compound & system & method & mean carbon-copper bond length to the surface [Å] & mean Bader charge of the largest adsorbed fragment of a molecule [e] & μ$_{cell}$(inhibited) − μ$_{cell}$(uninhibited), positive for the positive end outward [e Å] \\
\hline
bare Cu(111) surface & full inhibitor layer of 1-hexyne (bound by BuCCH → C6H9* + ½ H2), 1.48 nm² cell, 6.1 molecules per nm² & r2SCAN+rVV10 & 2.05 & -0.53 & 1.99 \\